Formula & System & Functional & Remark & Result \\
\hline
gas-phase dissociative ionization e⁻ + WCl5(NEtMe) → WCl4(NEtMe)⁺ + Cl + 2 e⁻ & - & PBE0-D3(BJ)//ωB97X-D3(BJ) & not checked against measurements & thermodynamic energy threshold E_thr at 0 K 9.87 eV \\
pristine molybdenum (110) substrate & surface Mo atom (bonded to 10 Mo, and to N of the adsorbate; 0.1 Å above the adsorbate-free surface's top heavy atom; one of 3 alike) beside adsorbed atomic N, coverage 0.89 per nm² & RPBE ΔSCF on r2SCAN+rVV10 geometries & - & Mo 3d5/2 binding energy (referenced to the Fermi level, calibrated to one measured line) 227.92 eV; Mo 3d5/2 BE shift from the substrate signal 0.02 eV \\